First-principles data

formula	space group	case	method	remark	Voronoi spin population of the atom [electrons]
monoclinic HfO<sub>2</sub>	#14	Ba<sub>Hf</sub>–S<sub>O</sub> complex, charge +1, spin 1/2, on the O site with 3 Hf at a mean 2.08 Å, about C1 symmetry, nucleus: S with 2 O at 1.66 to 2.02 Å, 3 Hf at 2.48 to 3.21 Å and 1 Ba at 2.84 Å, part of the defect and with the most spin	DD-PBE0 on HSE06 geometries	this charge is never the stable one	0.497